Calculated properties

r2SCAN meta-GGA run on TaNbMo6 (No. 123) finished: shear modulus = 110 GPa, Young's modulus = 288 GPa, Poisson ratio = 0.31, density = 10.9 g/cm³, hydrostatic bulk modulus = 254 GPa, universal anisotropy index = 0.37